Task: estimate the r²SCAN+rVV10 result for the band of the Si-O stretch of OH bonded to Hf and Si (mixed with the torsion of OH bonded to Si; 2 modes per cell) at the reacting site before the step Hf-O-H* + ZnEt2 → Hf-O-ZnEt* + C2H6 (earlier: HfCl4 binds at O-H and loses Cl as HCl, then H2O replaces the grafted group's Cl with OH, releasing HCl (three times)) on α-cristobalite SiO2(101) with 4.9 single silanols per nm² (1.6 nm² cell).
Answer: mean length of the stretching bonds 1.668 Å, Cartesian force constant between the bond's two atoms (along the bond) 19.9 eV/Å² and share of the named motion in the band 47 %

Task: estimate the r²SCAN+rVV10 result for the band of the free N-H stretch of hydrogen-bonded NH2 bonded to Hf and Si (the higher in wavenumber of 2 such; one mode per cell) at the reacting site after the step N-HfCl(NH2)2* + NH3 → N-Hf(NH2)3* + HCl (earlier: HfCl4 binds at N-H and loses Cl as HCl, then NH3 replaces the grafted group's Cl with NH2, releasing HCl (twice)) on β-Si<sub>3</sub>N<sub>4</sub>(0001) with surface densities of 6.0 nm⁻² for NH<sub>2</sub> and 6.0 nm⁻² for NH (1.5 nm² surface cell) (remark: the product may have lower forms).
Answer: mean length of the stretching bonds 1.011 Å and Cartesian force constant between the bond's two atoms (along the bond) 41.7 eV/Å²

Task: estimate the rev-vdW-DF2 result for the band of the symmetric C-H stretch of CH3 bonded to Si (the higher in wavenumber of 2 such; one mode per cell) at the reacting site after the step O-H* + O-SiMe2(NMe2)* → (O)2SiMe2* + HNMe2 (earlier: SiMe2(NMe2)2 binds at O-H and loses NMe2 as HNMe2) on amorphous InGaZnO<sub>4</sub> slab bearing 6.9 OH per square nanometer of surface (1.2 nm² surface cell) (remark: one small patch, and a learned potential made the glass; the product may have lower forms).
Answer: mean length of the stretching bonds 1.102 Å

Task: estimate the rev-vdW-DF2 result for the band of the C-C stretch of CH bonded to two C and Ru (mixed with the bend of CH bonded to two C and Ru; skeletal bend at Ru bonded to two C and 9 Ru; the 4th highest in wavenumber of 4 such; one mode per cell) at the reacting site after the step RuCp2 → Ru(C5H5)* + C5H5* on Ru(0001) + 1/4 ML O (hcp hollows, 2×2) (1.0 nm² surface cell) (remark: another conformer than in r2SCAN+rVV10; the product may have lower forms).
Answer: mean length of the stretching bonds 1.463 Å

Task: estimate the GGA-PBEsol result for the band of the Al-O stretch of OH bonded to two Al (3 modes per cell) at the reacting site after the step O-SiMe3* + Al2Me6 → O-Al2Me5* + SiMe4 (earlier: SiMe3(NMe2) binds at O-H and loses NMe2 as HNMe2) on OH-terminated α-Al<sub>2</sub>O<sub>3</sub>(0001) with 15.3 bridging OH nm⁻² (1.4 nm² surface cell) (remark: the product may have lower forms).
Answer: mean length of the stretching bonds 1.827 Å

Q: What does rev-vdW-DF2 give for the band of the O-H stretch of hydrogen-bonded OH bonded to two Hf (one mode per cell) at the reacting site before the step O-H* + RuCp2 → O-Ru(C5H5)* + CpH on hydroxylated (-111)-oriented monoclinic HfO<sub>2</sub> surface with 2.3 × 10¹⁴ terminal and 2.3 × 10¹⁴ bridging OH per cm² (1.3 nm² surface cell)?
A: The mean length of the stretching bonds is 1.011 Å.

Task: estimate the r²SCAN+rVV10 result for the band of the Si-H stretch of SiH bonded to three Si (2 modes per cell) at the reacting site after the step SiHCl3(g) → SiHCl2* + Cl* (at two bonded surface atoms (bare Ge and bare Ge)) on Si(110) covered with hydrogen except at the reacting site (1.3 nm² surface cell) (remark: the product may have lower forms).
Answer: mean length of the stretching bonds 1.488 Å and Cartesian force constant between the bond's two atoms (along the bond) 16.4 eV/Å²

Task: estimate the GGA-PBEsol result for the band of the Mo-O stretch of O bonded to C and three Mo (mixed with the skeletal bend at Mo bonded to 10 Mo and O; the lower in wavenumber of 2 such; one mode per cell) at the reacting site before the step OMe* + H* → MeOH (earlier: MeOH dissociates at a bond to H) on bare Mo(110) (1.1 nm² cell).
Answer: mean length of the stretching bonds 2.209 Å

Q: What does r²SCAN+rVV10 give for the band of the antisymmetric Mo-F stretch of F bonded to Mo (the lower in wavenumber of 2 such; one mode per cell) at the reacting site after the step MoF6 → MoF5* + F* on bare Ir(111) surface (1.0 nm² surface cell) (remark: the product may have lower forms)?
A: The mean length of the stretching bonds is 1.839 Å and the Cartesian force constant between the bond's two atoms (along the bond) is 24.6 eV/Å².

Q: What does rev-vdW-DF2 give for the band of the Ge-S stretch of SH bonded to Ge (2 modes per cell) at the reacting site after the step S-H* + Hf(NMe2)4 → S-Hf(NMe2)3* + HNMe2 on (SH + H)/Ge(100)-(2×1) with one pair on every dimer and all pairs oriented alike along the row (1.3 nm² surface cell) (remark: the product may have lower forms)?
A: The mean length of the stretching bonds is 2.271 Å.

Task: estimate the r²SCAN+rVV10 result for the band of the antisymmetric C-H stretch of CH3 bonded to Si (6 modes per cell) at the reacting site after the step S-H* + SiMe3(NMe2) → S-SiMe3* + HNMe2 on zinc-blende ZnS(110), with one H2S for each top Zn, a third of them split into SH and H (1.2 nm² cell) (remark: the product may have lower forms).
Answer: mean length of the stretching bonds 1.093 Å and Cartesian force constant between the bond's two atoms (along the bond) 30.2 eV/Å²